Ag 4-atom cluster supported on TiN(111) with a complete NH layer occupying the next layer of N sites, lowest-energy non-flat-lying structure by r²SCAN+rVV10 (remark: an idealized termination) => shortest Ag-Ag distance in the cluster 2.59 angstrom, shortest distance to a surface H atom 2.29 angstrom, sum of the Bader charges of the cluster atoms -0.02 e, net Hirshfeld spin moment of the cluster 0.0 Bohr magnetons, cluster adhesion energy referenced to the unrelaxed gas-phase cluster in its supported shape (positive means bound) 1.88 eV
amorphous SiO2 of low density, one He atom, at one cell's bottleneck, in a ring of 8 Si and 8 O atoms, centred 2.31 Å from the nearest atom of the undisturbed glass, closest contact He to O 2.44 Å by PBE0-D3(BJ) on r²SCAN+rVV10 geometries (remark: not checked against measurements; the glass is a bond-switching model) => E$_{TS}$ − E$_{gas}$ for permeation (TS: highest point of the easiest path through the glass, gas: free-gas reference state) 0.11 eV, diffusion activation energy E$_D$ (maximum along the most favourable pathway through the glass, measured from the most stable site) 0.17 eV
isolated Cu adatom on the single-layer Mo0.75Cu0.25/Mo(110) surface alloy by r²SCAN+rVV10 (remark: not checked against measurements; the added element's arrangement is assumed) => lowest-barrier direction's hop activation energy 0.436 eV
gas-phase reaction ReBr4 → ReBr3 + Br by PBE0-D3(BJ) (remark: a ground state's spin is unsure) => bond strength as the dissociation enthalpy at T = 298 K 259.4 kJ mol⁻¹, reaction entropy at 298 K and 1 bar 141 J/(mol K)
gas-phase dissociative ionization e⁻ + La(tBu)Cl2 → La(tBu)Cl + Cl⁺ + 2 e⁻ by ωB97M-V//ωB97X-D3(BJ) (remark: not checked against measurements) => thermochemical threshold at 0 K 18.45 eV
bare RuAl(110) surface, surface Ru atom (bonded to 6 Al and 4 Ru, and to C of the adsorbate; 0.1 Å above the adsorbate-free surface's top heavy atom) beside reacted COS (split into CO (on Ru) and S (on Al and Ru)), adsorption density 1.00 nm⁻² by RPBE ΔSCF on r²SCAN+rVV10 geometries (remark: its lab check passed, but had no case like this; other products may be lower) => Ru 3d5/2 binding energy shift relative to the substrate peak 0.57 eV
elementary step Co(CH$_2$CHCH)(CO)$_3$* + * → Co(CO)$_3$* + CH$_2$CHCH* on Co(0001) by optB88-vdW//rev-vdW-DF2 (remark: this method puts whole depositions too far uphill; a ligand is bound by another atom than usual) => reaction energy with each species adsorbed separately -0.14 eV
H-terminated Si$_{0.5}$Ge$_{0.5}$(100)-(2×1) (one H per dimer atom), C atom (bonded to 2 N, and to Si of the surface) of intact adsorbed 1,3-dimethylimidazol-2-ylidene, adsorption density 0.82 nm⁻² by HSE06 ΔSCF on r²SCAN+rVV10 geometries (remark: one random arrangement of the alloy; at best metastable, as a reacted form is lower; a bond of the surface opens; less sure, as electrons probably drifted into a level that the hole pulls down) => BE(C 1s) relative to E$_{vac}$ of the surface prior to adsorption (single-line experimental calibration) 291.97 eV
O on an inner site of N in free-standing monolayer MoSi2N4 by r²SCAN+rVV10 => thermodynamically stable charge state with the Fermi level at mid-gap 1 e
4H-SiC [P6$_3$mc], interstitial W atom, 4H structure with 1e20 cm⁻³ charge-neutral defects, mean over crystal directions by PBEsol (partly with r²SCAN force constants) + T-matrix and Boltzmann transport (remark: the same calculation in r2SCAN missed its lab check; from a small supercell, whose images affect the defect strongly; the force constants are rough) => 200 K lattice thermal conductivity 136 W/m-K, 400 K lattice thermal conductivity 77.6 W/m-K, 600 K lattice thermal conductivity 58.6 W/m-K
KBi2 [Fd-3m], r2SCAN structure by LAK + Boltzmann transport with a constant mean free path (remark: the same calculation in r2SCAN missed its lab check; without dispersion, so weakly bound layers or chains may lie too far apart) => apparent carrier conc. n$_{Hall}$ at 295 K (from magnitude of avg. R$_H$) 10.4 ×10²² cm⁻³, Hall mobility μ$_H$ at 295 K per nanometer of mean free path 0.421 cm2/V·s
monoclinic HfO2 [P21/c], Hg on Hf's site, net spin 1 μB at charge -3 and 0 μB at charge -4, in a metastable form at charge -3 by HSE06 hybrid DFT (remark: one charge is never the lowest (negative U); it has rearranged away from the named sites; such values missed their lab check) => E$_{rel}$ (q = -3, from the q = -4 geometry) 1.34 eV, Huang–Rhys factor on the q = -3 potential energy surface, starting from the q = -4 structure 81, effective mode energy in charge state -3, one-dimensional -3/-4 configuration coordinate 14 meV, E$_{rel}$ (q = -4, from the q = -3 geometry) 1.58 eV, Huang–Rhys factor on the q = -4 potential energy surface, starting from the q = -3 structure 76, effective mode energy in charge state -4, one-dimensional -3/-4 configuration coordinate 18 meV